With DFT (PBEsol), we obtain for a (100)-oriented Cd2HgF6 surface (No. 71) (3.8 Å thick layer) a VBM depth below vacuum of 7.8 eV.
Calculations on a (11-20)-oriented LiNbS3 surface (No. 161) (9.5 Å thick layer) with HSE06@PBE yield a VBM depth below vacuum of 7.0 eV.
With HSE06 hybrid DFT, we obtain for a free-standing 2D crystal of ordered MoSe0.5S0.5Te (remark: doubtful) a VBM depth below vacuum of 6.1 eV.
Calculations on a (010)-oriented Mg3Zn3SSe5 surface (No. 8) (6.2 Å thick layer) with DFT (PBE) yield a VBM depth below vacuum of 5.9 eV.
Calculations on a (100)-oriented Ag2GeS3 surface (No. 36) (5.8 Å thick layer) with LAK yield a VBM depth below vacuum of 5.9 eV.
With DFT (PBE), we obtain for a sheet of SnGeS2 a VBM depth below vacuum of 4.8 eV.
With PW91, we obtain for a free-standing 2D crystal of HfSTe (at an in-plane biaxial strain of +2.4%) (remark: doubtful) a VBM depth below vacuum of 4.8 eV.
With DFT (PBEsol), we obtain for a (11-20)-oriented ordered LiTa0.5Nb0.5O3 surface (No. 148) (5.2 Å thick layer) a VBM depth below vacuum of 6.9 eV.
Calculations on a (110)-oriented zinc blende Si0.5Ge0.5 surface (slab thickness 9.8 Å, H-passivated) with DFT-LDA yield a VBM depth below vacuum of 4.6 eV.
With PBE+D3(BJ), we obtain for a (0001)-oriented phenacite-type Ge3N4 surface (4.6 Å thick layer) a VBM depth below vacuum of 6.1 eV.
Calculations on a (010)-oriented ordered Sn0.5Ge0.5N surface (No. 46) (11.5 Å thick layer) with r2SCAN meta-GGA yield a VBM depth below vacuum of 4.6 eV.
With DFT (PBEsol), we obtain for a (110)-oriented rock salt BaTe surface (12.5 Å thick layer) a VBM depth below vacuum of 3.9 eV. In the lab, BaTe (cubic, Fm-3m) shows an ionisation energy of 4.8 eV (298 K, photoelectric threshold).